PtSSe on BiTeCl by HSE06 with a spin-orbit shift -> computed E_g(BiTeCl) 1.337 eV, computed E_g(PtSSe) 2.111 eV
Ra2EuBiO6 (space group C2/m) by r2SCAN -> average Bader volume per Ra atom 26.8 Å3, average Bader volume per Eu atom 14.4 Å3, average Bader volume per Bi atom 12.2 Å3, average Bader volume per O atom 14.6 Å3
Ir2VSi (space group P4/mmm) by r2SCAN -> main component V_zz of the EFG tensor at Si -1.26 ×10²¹ V/m², (V_xx − V_yy)/V_zz at the Si site 0.13
PbO (space group Pnma) by r2SCAN with spin–orbit coupling -> 900 K intrinsic carrier concentration 6e+14 per cm³
Bi5GaBa2 (space group I4mm) by r2SCAN+rVV10 -> elastic constant C11 51.3 GPa, elastic constant C12 39.3 GPa, elastic constant C13 10.7 GPa, elastic constant C33 32.8 GPa
PdHgCs2Cl6 (space group I4/mmm) by r2SCAN+rVV10 -> main component V_zz of the EFG tensor at Hg -47.3 ×10²¹ V/m², (V_xx − V_yy)/V_zz at the Hg site 0.00
V2Ba2Te2O11 (space group P21/m), geometry: r2SCAN by G0W0 from PBE -> computed minimum direct band gap 5.16 eV
Sr2InTaO6 (space group P21/c), Ni on Ta's site, in the growth that favours it most by r2SCAN with HSE06 band edges (remark: further charges may be stable) -> defect formation energy at mid-gap 0.39 eV
MnAg4Cl7 (space group P1) by r2SCAN+U -> magnetic moment 0.00 μB per atom
HgSrOSe (space group P63mc) by r2SCAN -> main component V_zz of the EFG tensor at Hg -20.8 ×10²¹ V/m², (V_xx − V_yy)/V_zz at the Hg site 0.00
NpHgLiO5 (space group C2/c) by r2SCAN -> magnitude of the Hg quadrupole coupling constant 565 MHz, highest-frequency Hg NQR line 287 MHz
Sn2Hg2Rb3Cs (space group Pm) by r2SCAN -> main component V_zz of the EFG tensor at Hg -60.6 ×10²¹ V/m², (V_xx − V_yy)/V_zz at the Hg site 0.34
In2ZnRh4Ni (space group P4/mmm) by r2SCAN with spin–orbit coupling -> orbital moment μ_L of Rh for spins parallel to the c axis 0.019 μB, Ni orbital magnetic moment (spin quantization axis along [110]) 0.099 μB, Rh orbital magnetic moment (spin quantization axis along [110]) 0.017 μB
RbRuOsO6 (space group Imma) by r2SCAN -> main component V_zz of the EFG tensor at Os 14.5 ×10²¹ V/m², (V_xx − V_yy)/V_zz at the Os site 1, magnitude of the Os quadrupole coupling constant 301 MHz, highest-frequency Os NQR line 174 MHz
RhLa2Ba (space group R3m) by r2SCAN -> per-atom electron population of the occupied Ba(5p) states 6.0, occupied Ba 5p band center relative to the Fermi level -14.57 eV, per-atom electron population of the occupied La(5d) states 2.1, occupied La 5d band center relative to the Fermi level -1.75 eV, per-atom electron population of the occupied La(4f) states 0.2, occupied La 4f band center relative to the Fermi level -2.22 eV
GaAg2Ba2 (space group C2/m) by r2SCAN -> magnetic moment 0.00 μB per atom
Pt5Ni4 (space group I4/mmm) by r2SCAN with spin–orbit coupling -> orbital moment μ_L of Ni for spins parallel to the c axis 0.035 μB, Ni orbital moment for magnetization along the a axis 0.043 μB
Zr3HfO8 (space group I-42m), Zr on the Hf site, at the chemical potential limit most favorable to the defect by r2SCAN with HSE06 band edges -> defect formation energy at mid-gap -0.07 eV
AlAuCu2 (space group Pmmn), 197Au Mössbauer spectrum by r2SCAN -> QS(Au) -1.35 mm/s, main component V_zz of the EFG tensor at Au -12.6 ×10²¹ V/m², (V_xx − V_yy)/V_zz at the Au site 0.25
Cr3RbO5 (space group C2/m) by r2SCAN -> Curie temperature T_C 69 K, magnetic ordering temperature in the mean-field approximation 334 K, Curie–Weiss temperature -242 K, magnon bandwidth 54 meV, stiffness constant D in the magnon dispersion E = Dq² 50 meV Å², micromagnetic exchange stiffness 0.57 pJ/m
tetragonal NbP(001) deposited on monoclinic MgMoO4(110) by r2SCAN+rVV10 (remark: this method failed a lab check: work of separation) -> W_sep 0.49 J m-2
Sr3B6O11F2 (space group P21), O on the F site, 2a site (0.34, 0.44, 0.9), most favorable growth conditions for the defect by r2SCAN with HSE06 band edges -> formation energy in the -1 charge state with the Fermi level at the valence band maximum 3.87 eV
tetragonal potassium hexachlorostannate, electrons by r2SCAN with spin–orbit coupling -> 900 K Seebeck coefficient when doped to 1e+21 carriers per cubic centimeter -58 μV K⁻¹
Cs6I5 (space group C2/m) by r2SCAN+rVV10 -> effective mass of electrons 1.80 m0